compound & symmetry & case & observed & method & remark & result \\
\hline
BaSrTiS4 & P21/m & - & - & DFT-HSE06 & - & E_form -2.0 eV/atom \\
cubic scandium zirconium oxide ScZr₃O & Pm3̄m & - & - & DFT-HSE06 & - & density of states within about 0.2 eV of the Fermi energy 0.793 states/eV per atom; Voigt–Reuss–Hill shear modulus 67.15 GPa; E_Hill 170.3 GPa; second-order elastic constant C11 192.9 GPa; second-order elastic constant C12 87.01 GPa; second-order elastic constant C44 78.74 GPa \\
BaCa2P2 & P-3m1 & -1.5% uniaxial strain along [11-20] & - & SCAN & - & strain energy Es 1.233 meV per atom; uniaxial tensile stress (negative in compression) -0.876 GPa \\
monoclinic F8 Mg1 Nb2 O2 & C2/m & - & - & SevenNet-l3i5+D3(BJ) (machine-learned potential) & - & compression modulus 22 GPa \\
fluorite CaF₂ & - & ε_[110] = -1%, uniaxial & unstrained CaF2 (Fm-3m): density 3.18 g/cm³ (natural) & DFT-r2SCAN & - & mass per unit volume 3.235 g/cc; avg. NN distance rNN 2.344 Å; shortest Ca–neighbor distance in the first coordination shell 2.344 Å; distance from Ca to its farthest first-shell neighbor 2.361 Å; mean lateral strain ε_lat 0.314 % \\
CsNa2Au3Bi2 & R-3m & - & - & PET-OMAD-S (machine-learned potential) & - & E_form -0.3 eV/atom \\
tetragonal intermetallic MgCdPt₂In₂ & P4̄m2 & under biaxial strain of +2% in the (001) plane & - & DFT-r2SCAN & doubtful & strain energy Es 6.237 meV per atom \\
Mo2MnS2Se4 & P3m1 & - & - & r2SCAN+rVV10 & not the ground state & mass per unit volume 5.660 g/cc; avg. NN distance rNN 2.475 Å; cell parameter a 3.304 Å; lattice constant c 19.46 Å; average distance from the Mn site to its 6 nearest neighbors 2.373 Å \\
Mg3Sc3Cu2 & P-62m & - & - & optB88-vdW & - & density of states within about 0.2 eV of the Fermi energy 0.995 states/eV per atom \\
KRbAg2O4 & Amm2 & at 10 GPa & - & DFT-r2SCAN & - & cell parameter a 5.887 Å; unit-cell edge length b 3.257 Å; lattice constant c 12.45 Å; mass per unit volume 5.626 g/cc; avg. NN distance rNN 2.122 Å; shortest O–neighbor distance in the first coordination shell 1.969 Å \\
WTiAl10 & P312 & - & - & HISS & - & volume per atom 15 Å³/atom \\
CaAg2GeS4 & I222 & +1.5% uniaxial strain along [100] & - & AM05 & - & strain energy Es 0.760 meV per atom; uniaxial tensile stress (negative in compression) 0.748 GPa \\